Computed values

Crystal; Symmetry; Method; Remark; ΔH_mix relative to In3Ga2P3As2 (Cm) and In3Ga2P3Sb2 (Cm) [meV per atom]
In6Ga4P6SbAs3; Pm; rSCAN; doubtful: it includes the strain energy of another functional's geometry; -2.581